- Ca6Te5 (C2/m), at 600 K: r2SCAN+rVV10 cubic force at classical thermal amplitudes (% of harmonic) 30, four-phonon percentage of the total scattering rate of heat-carrying phonons 15
- Au1 O3 Sb1 (C2/m, no. 12): HSE06 + spin-orbit coupling intrinsic conductivity normalised by the scattering time τ along the axis of highest σ at 300 K 0.00029 ×10¹⁸ per Ω m s, intrinsic conductivity normalised by the scattering time τ along the axis of highest σ at 600 K 0.059 ×10¹⁸ per Ω m s, intrinsic conductivity normalised by the scattering time τ along the axis of highest σ at 900 K 0.44 ×10¹⁸ per Ω m s, electrical conductivity divided by relaxation time (undoped, second-best conducting axis, 300 K) 0.00022 ×10¹⁸ per Ω m s, electrical conductivity divided by relaxation time (undoped, second-best conducting axis, 600 K) 0.045 ×10¹⁸ per Ω m s, electrical conductivity divided by relaxation time (undoped, second-best conducting axis, 900 K) 0.34 ×10¹⁸ per Ω m s
- h-indium manganite (P6<sub>3</sub>cm, no. 185), absolute temperature 300 K: r2SCAN+U intragrain lattice thermal conductivity along a for a grain size of 100 nm 3.6 W/(m K), intragrain lattice thermal conductivity along b for a grain size of 100 nm 3.6 W/(m K), lattice thermal conductivity along the c axis within a single 100 nm grain 4.7 W/(m K)
- Ba1 In1 P1 (Pnma, no. 62), absolute temperature 600 K: r2SCAN+rVV10 frequency at 50% cumulative lattice thermal conductivity 37 cm^-1, frequency at 90% cumulative lattice thermal conductivity 94 cm^-1
- CaHPO4 (P1): r2SCAN (remark: signs depend on the cell's orientation) piezoelectric modulus e<sub>31</sub> 0.03 C m⁻², piezoelectric modulus e<sub>32</sub> 0.12 C m⁻², piezoelectric modulus e<sub>33</sub> 0.35 C m⁻², piezoelectric modulus e<sub>34</sub> -0.01 C m⁻², piezoelectric modulus e<sub>35</sub> -0.02 C m⁻², piezoelectric modulus e<sub>36</sub> -0.05 C m⁻²
- Ba5 Bi2 O1 Se1 (P4/mmm, no. 123), p-type conduction: HSE06 + spin-orbit coupling Seebeck coefficient (1e+18 cm⁻³ doping, 600 K) 388 μV/K, Seebeck coefficient (1e+19 cm⁻³ doping, 600 K) 215 μV/K, Seebeck coefficient (1e+20 cm⁻³ doping, 600 K) 59 μV/K
- Cl8 Co1 Mg3 (R-3m, no. 166): r2SCAN+U+rVV10 average vibrational frequency of the magnesium atoms 248 cm^-1, average vibrational frequency of the cobalt atoms 156 cm^-1, average vibrational frequency of the chlorine atoms 187 cm^-1
- 8H-zinc sulphide: r2SCAN elastic modulus c<sub>11</sub> 130 GPa, elastic modulus c<sub>12</sub> 60.1 GPa, elastic modulus c<sub>13</sub> 45.3 GPa, elastic modulus c<sub>33</sub> 147 GPa, elastic modulus c<sub>44</sub> 30.7 GPa